Calculated properties

With DFT-PBE, we obtain for C4 Hf1 Nb1 Ta2 in Cmmm, No. 65 a heat of formation of -0.75 eV atom⁻¹.

Measurements on GaAs (zincblende, F-43m) find a formation enthalpy of -74 kJ/mol, or -0.383 eV/atom. With DFT-r2SCAN, we obtain for 2H-GaAs a heat of formation of -0.45 eV atom⁻¹.

Calculations on Ag1 Au1 Li7 N3 in R3m, No. 160 with PET-MAD-S 1.6 (machine-learned potential) yield a heat of formation of -0.35 eV atom⁻¹.

Calculations on CsCl-type LuAu with PET-MAD-S 1.6 (machine-learned potential) yield a heat of formation of -0.92 eV atom⁻¹.